r2SCAN predicts that zinc on the indium site (Zn(In)) (site 2 of 3) in Ga5In3N8 (#8) (1-in-6 replacement) has a substitution energy of 1.25 eV.
BEEF-vdW predicts that La substituting for Y (next to 10 Ga and 3 Ni) in Y2RuNiGa4 (Amm2) (1 in 8) (remark: doubtful: it includes the strain energy of another functional's geometry) has a substitution energy of 0.32 eV.
r²SCAN+SOC predicts that phosphorus on the boron site (P(B)) in Rh5TiSc2B2 (#127) (1-in-8 replacement) has a substitution energy of -0.20 eV.
HSE06 predicts that tin on the germanium site (Sn(Ge)) in PdZrGe (#62) (1-in-8 replacement) has a substitution energy of 0.89 eV.
HSE06 gives gallium on the cobalt site (Ga(Co)) (9-fold site) in AlCoHf (#157) (1-in-9 replacement) (remark: doubtful: it includes the strain energy of another functional's geometry) a substitution energy of -0.73 eV.
PET-OMat-S (machine-learned potential) gives strontium on the yttrium site (Sr(Y)) in AlY (#221) (1-in-16 replacement) a substitution energy of 1.02 eV.
PBEsol predicts that germanium on the arsenic site (Ge(As)) (site 1 of 2) in Al2Ga2As3Sb (#35) (1-in-12 replacement) (remark: doubtful) has a substitution energy of 1.19 eV.
PBEsol predicts that vanadium on the molybdenum site in a sheet of MoWS4 (1-in-6 replacement) has a substitution energy of 0.29 eV.
r²SCAN+D3(BJ)-ATM gives lutetium on the scandium site (Lu(Sc)) (site 1 of 2) in cubic Sc2O3 (#206) (1-in-16 replacement) a substitution energy of 0.19 eV.
MS2 gives molybdenum on the titanium site (Mo(Ti)) in Ti2ZrHfN4 (#123) (1-in-8 replacement) (remark: doubtful: it includes the strain energy of another functional's geometry) a substitution energy of 2.92 eV.
PBEsol gives tungsten on the manganese site (W(Mn)) in MnCrVTi (#99) (1-in-8 replacement) a substitution energy of 1.05 eV.
optB88-vdW predicts that indium on the germanium site (In(Ge)) in PtMn2Ge (#123) (1-in-8 replacement) (remark: doubtful: it includes the strain energy of another functional's geometry) has a substitution energy of 0.43 eV.
r2SCAN predicts that Bi substituting for Ir in α-Li2IrO3 (C2/m) (1 in 6) (remark: doubtful) has a substitution energy of 0.02 eV.
PET-OMAD-S (machine-learned potential) gives iodine on the tellurium site (I(Te)) in Y2TeS (#160) (1-in-13 replacement) a substitution energy of 0.74 eV.
HSE06 predicts that silicon on the phosphorus site (Si(P)) (site 2 of 2) in B2PSb (#160) (1-in-18 replacement) (remark: doubtful: it includes the strain energy of another functional's geometry) has a substitution energy of 0.80 eV.
MACE-MPA-0 (machine-learned potential) predicts that lead on the tin site (Pb(Sn)) in SnAg2MgSe4 (#82) (1-in-4 replacement) has a substitution energy of 0.87 eV.
rVV10 gives antimony on the sulfur site (Sb(S)) (site 1 of 7) in Sn2Ta2S7Se (#156) (1-in-28 replacement) a substitution energy of 1.97 eV.
r2SCAN predicts that indium on the germanium site (In(Ge)) (site 3 of 3) in AgPt3Sr2Ge4 (#21) (1-in-12 replacement) has a substitution energy of 0.01 eV.
LDA predicts that arsenic on the sulfur site (As(S)) (site 4 of 4) in SnPb2S2Se (#6) (1-in-8 replacement) (remark: doubtful: it includes the strain energy of another functional's geometry) has a substitution energy of 1.27 eV.
MACE-MPA-0 (machine-learned potential) gives Cu substituting for Co (site 2 of 2) in CaCo2P2 (P3221) (1 in 12) a substitution energy of 1.29 eV.
SevenNet-l3i5 (machine-learned potential) gives iridium on the silicon site (Ir(Si)) in orthorhombic SiSe2 (1-in-12 replacement) (remark: doubtful: it includes the strain energy of another functional's geometry) a substitution energy of 2.59 eV.
SevenNet-l3i5 (machine-learned potential) gives antimony on the tin site (Sb(Sn)) in SnMnAg2S4 (#82) (1-in-4 replacement) a substitution energy of 0.88 eV.
HSE06 gives mercury on the zinc site (Hg(Zn)) in ZnCdSeTe (#24) (1-in-8 replacement) a substitution energy of 0.93 eV.
r²SCAN+D3(BJ) predicts that ruthenium on the niobium site (Ru(Nb)) in 1T-NbS2 (#164) (1-in-9 replacement) has a substitution energy of 1.74 eV.